Formula & Space group & Case & Theory & Remark & Result \\
\hline
O-covered Mo(110) (0.50 ML, threefold sites, 2×1) & - & surface Mo atom (bonded to 2 O and 10 Mo, and to N of the adsorbate; 0.9 Å below the adsorbate-free surface's top heavy atom) beside intact adsorbed NMe3, adsorbed at an areal density of 0.89/nm² & r2SCAN on r2SCAN+rVV10 geometries & - & Q_Bader of Mo (ground state) 0.75 e; Bader charge of Mo with the core hole (hole charge included) 0.29 e \\
2H-MoS2 & P63/mmc & F on S's site next to O on S's site, 2H polytype, at the measured lattice, charge +1 & r²SCAN & - & average net Bader charge of 3 molybdenum atoms at a distance of 1.8 Å from the defect centre 1.45 e; average net Bader charge of 6 sulfur atoms at a distance of 3.4 Å from the defect centre -0.61 e; average net Bader charge of 6 sulfur atoms at a distance of 3.6 Å from the defect centre -0.60 e \\
AlRu & Pm-3m & Mo on Al's site at the antiphase boundary on (110), 1/2[1-11] translation, with the structure then moved off ideal parallel to the fault plane & r²SCAN & - & molybdenum Bader net charge at the nearest site to the fault plane 0.69 e; nearest-neighbour distance of Mo at the site closest to the fault plane 2.541 angstrom; Mo nearest-neighbour distance far from the fault plane 2.592 angstrom; defect relaxation volume away from the fault, in the bulk-like region 3.2 Å³ \\
hydroxylated α-Al2O3(0001), with 15.3 bridging OH per nm² & - & Mo atom (in Cl4Mo; bonded to 4 Cl, and to O of the surface) of the adsorbed product of the step O-H* + MoCl5 → O-MoCl4* + HCl, coverage 0.73 per nm² & r2SCAN on r2SCAN+rVV10 geometries & the product may have lower forms; less sure, as electrons probably drifted into a level that the hole pulls down & Bader charge of Mo with the core hole (hole charge included) 1.88 e; spin moment on the molybdenum atom in the core-hole final state 0.83 μ_B; ΔN_Bader of the adsorbate (core-hole state minus ground state, overestimates charge transfer) 0.46 \\
Mo/1T-ZrS2 monolayer with one upper-face S monovacancy (one Mo atom, no substrate) & - & adsorption from the upper side, relaxed & r2SCAN+rVV10 & - & net Bader charge of Mo 0.16 e; local magnetic moment on the Mo atom from Hirshfeld partitioning 0.21 μ_B; total spin moment of the cell 0 μ_B; d_min(Mo–S) 2.33 angstrom; d_min(Mo–Zr) 2.83 angstrom \\
hydroxylated bixbyite Y2O3(111), with 3.1 bridging OH per nm² & - & Mo atom (in ClMoO2; bonded to 2 O and Cl, and to O of the surface) of the adsorbed product of the step O-H* + MoO2Cl2 → O-MoO2Cl* + HCl, coverage 0.52 per nm² & r2SCAN on r2SCAN+rVV10 geometries & the product may have lower forms & Q_Bader of Mo (ground state) 2.55 e \\
Mo_i in amorphous Ru37Ta37N26 & - & relaxation started from the biggest holes in the network, averaged over sites & r²SCAN & a learned potential made the glass & electrons lost by Mo at its resting site (Bader analysis) 0.97 e; Bader volume of Mo at its equilibrium site 13.6 Å³; on-site magnetic moment of molybdenum in its relaxed configuration 0.0 μ_B; minimum interatomic distance to Mo at its resting site 2.05 angstrom \\
a-SiO2 (4.1 F/nm²) & - & Mo atom (in Cl3MoO; bonded to O and 3 Cl, and to O of the surface) of reacted MoOCl4 (split into Cl3MoO (on O) and Cl (on Si)), adsorbed at an areal density of 0.69/nm² & r2SCAN on r2SCAN+rVV10 geometries & one small patch, and a learned potential made the glass; the surface is metastable, as it has a lower form; other products may be lower & Q_Bader of Mo (ground state) 2.49 e \\
extra Mo atom in fluorosilicate glass (SiOF) with 7% F & - & net charge 0, mean of the cells & r²SCAN & the glass is a bond-switching model; a saddle is unconfirmed & Q_Bader(Mo) at the saddle point of the migration path 0.50 e; total magnetic moment at the transition state of migration 4 μ_B; Mo nearest-neighbor distance at the top of the migration barrier 2.28 angstrom; transition-state strain energy of the glass matrix for migration 1.48 eV \\
interstitial Mo in porous organosilicate glass (SiCOH) (methyl:Si ratio 2:3) & - & total cell charge 0, mean over cells of the lowest-energy site & r²SCAN & the glass is a bond-switching model & net Bader charge of Mo 1.00 e; total spin moment of the cell 4 μ_B \\
one Mo atom on free-standing pristine monolayer GaS & - & where it lands & r2SCAN+rVV10 & - & net Bader charge of Mo 0.36 e; local magnetic moment on the Mo atom from Hirshfeld partitioning 5.09 μ_B; total spin moment of the cell 6 μ_B; d_min(Mo–S) 2.85 angstrom \\
(2×2)-O/Ru(0001) (0.25 ML, hcp hollow) & - & Mo atom (bonded to 5 Cl, and to O of the surface) of intact adsorbed MoCl5, adsorbed at an areal density of 0.99/nm² & r2SCAN on r2SCAN+rVV10 geometries & at best metastable, as a reacted form is lower & Q_Bader of Mo (ground state) 1.77 e; Bader charge of Mo with the core hole (hole charge included) 1.46 e; site-resolved Mo spin moment in the electronic ground state 1.58 μ_B; spin moment on the molybdenum atom in the core-hole final state 1.78 μ_B; ΔN_Bader of the adsorbate (core-hole state minus ground state, overestimates charge transfer) 1.04 \\
lone molybdenum atom on a free-standing one-layer 1H-WSe2 membrane with one missing Se atom in the top face & - & adsorption site on approach from below & r2SCAN+rVV10 & - & net Bader charge of Mo 0.57 e; local magnetic moment on the Mo atom from Hirshfeld partitioning 4.54 μ_B; total spin moment of the cell 6 μ_B; d_min(Mo–Se) 2.68 angstrom \\
W & Im-3m & Mo on W's site at the coherent twin boundary on (112) & r²SCAN & - & molybdenum Bader net charge at the nearest site to the fault plane 0.18 e; nearest-neighbour distance of Mo at the site closest to the fault plane 2.742 angstrom; molybdenum Bader net charge away from the fault (bulk-like site) 0.17 e; Mo nearest-neighbour distance far from the fault plane 2.743 angstrom; defect relaxation volume away from the fault, in the bulk-like region -0.3 Å³ \\
Si(110) slab with every first-layer Si singly terminated by H & - & Mo atom (in Cl2HMoO2; bonded to 2 O, H and 2 Cl) of reacted MoO2Cl2 (turned into Cl2HMoO2 (with H from the slab, on Si)), adsorbed at an areal density of 0.80/nm² & r2SCAN on r2SCAN+rVV10 geometries & other products may be lower; less sure, as electrons probably drifted into a level that the hole pulls down & Bader charge of Mo with the core hole (hole charge included) 1.89 e; ΔN_Bader of the adsorbate (core-hole state minus ground state, overestimates charge transfer) 0.72 \\
bare AlN(10-10) & - & Mo atom (in ClMoO2; bonded to 2 O and Cl, and to N of the surface) of the adsorbed product of the step MoO2Cl2 → MoO2Cl* + Cl*, coverage 1.08 per nm² & r2SCAN on r2SCAN+rVV10 geometries & the product may have lower forms & Q_Bader of Mo (ground state) 2.45 e \\
Mo_i in amorphous AlN & - & total cell charge 0, mean over cells of the lowest-energy site & r²SCAN & a learned potential made the glass & net Bader charge of Mo 0.26 e; total spin moment of the cell 2.7 μ_B \\
Si0.5Ge0.5(100)-(2×1):H with one H per dimer atom & - & Mo atom (in ClMoO2; bonded to 2 O and Cl, and to Si of the surface) of the adsorbed product of the step Si-H* + MoO2Cl2 → Si-MoO2Cl* + HCl, adsorbed at an areal density of 0.82/nm² & r2SCAN on r2SCAN+rVV10 geometries & one random arrangement of the alloy; the product may have lower forms & Q_Bader of Mo (ground state) 2.00 e \\
Mo_i in amorphous Nb2O5 & - & total cell charge +4, mean over cells of the lowest-energy site & r²SCAN & a learned potential made the glass; charge or spin leaves the guest in some cells & net Bader charge of Mo 2.44 e; total spin moment of the cell 1 μ_B \\
Mo_i in amorphous TiN & - & relaxation started from the biggest holes in the network, averaged over sites & r²SCAN & a learned potential made the glass & Bader charge of Mo at the saddle point of the lowest-barrier hop 0.73 e; QTAIM atomic volume of Mo at the saddle point of the hop with the smallest migration barrier 15.9 Å³; magnetic moment of Mo at the saddle point of the jump with the lowest migration barrier 0.0 μ_B; d_min(Mo–X), X = any atom, at the lowest-energy-barrier saddle point 2.04 angstrom \\
Mo_i in a-SiOCN:H (11% H) & - & net charge +1, mean of the cells & r²SCAN & the glass is a bond-switching model & QTAIM charge of Mo at the start of migration 1.15 e; total spin magnetic moment at the initial NEB endpoint 3.7 μ_B; shortest interatomic distance to Mo in the initial state of migration 2.06 angstrom; lattice strain energy of the amorphous network before the migration jump 2.99 eV \\